formula & space group & case & functional & vacuum work function [eV] \\
\hline
ZrWMo & Imma & (121) surface & DFT-PBEsol & 4.05 \\